Si,Ce-codoped polar orthorhombic ZrO2 (Pca2₁) with 3.12% Si and 3.12% Ce on the cation sites (stress-free, one quasi-random Zr30SiCeO64 cell, single domain, axis 1 the long one and 3 along the polarization as counted from fluorite) was studied in LDA (remark: not checked against measurements), where its e33 piezoelectric coefficient equals -1.96 C/m², its e31 piezoelectric coefficient equals -1.31 C/m², its e32 piezoelectric coefficient equals -1.82 C/m², its e15 piezoelectric coefficient equals -0.18 C/m² and its e24 piezoelectric coefficient equals 0.91 C/m².

A Te atom occupying an O lattice site (Te_O) in monoclinic ZrO2 in P21/c, monoclinic (charge -1, spin 1/2, on the O site with 3 Zr at a mean 2.09 Å, about C1 symmetry, nucleus: Zr with 7 O at 2.06 to 2.26 Å, 3.22 Å from the atom with the most spin) was studied in HSE06 (remark: hardly checked against measurements for such a metal; much of the isotropic part may be the PAW potential's error; the isotropic part is numerically unsure by about 3 MHz; the orbital term is left out, and may be large; the isotropic part lacks core polarization), where its smallest-magnitude principal value of the ⁹¹Zr hyperfine tensor equals 4.78 MHz, its A(⁹¹Zr) principal value (middle in magnitude) equals 7.12 MHz and its zirconium-91 principal hyperfine coupling (largest in magnitude) equals 8.20 MHz.

Within r²SCAN, a Hf atom occupying a Ti lattice site (Hf_Ti) in hexagonal Ti5Si3 (titanium silicide) in P63/mcm, hexagonal (the lowest of the inequivalent sites, rich limits set by the pure elements or spontaneous vacancies, ignoring other compounds) (remark: not checked against measurements) is found to have a heat of solution of bulk hafnium at the Ti-rich limit of -0.08 eV and a heat of solution of bulk hafnium at the Si-rich limit of -1.39 eV.

Within rev-vdW-DF2, the band of the umbrella of CH3 bonded to Si (3 modes per cell) at the reacting site after the step SiMe3(NMe2) → SiMe3* + NMe2* on bare buckled-dimer Ge(100)-p(2×2) surface (1.3 nm² cell) (remark: not checked against measurements; the product may have lower forms) is found to have an infrared intensity per cell for polarization perpendicular to the surface of 6.7 km/mol.